Simulation summary

At the PBEsol level, Ta at the Σ5 symmetric tilt grain boundary on the (210) plane with [001] tilt axis in fcc Ir (Γ = 1/0.83 atoms/nm²) (remark: the same calculation in r2SCAN missed its lab check) shows a segregation energy from a substitutional site in bulk Ir (negative if bound) (most stable site) of -0.18 eV.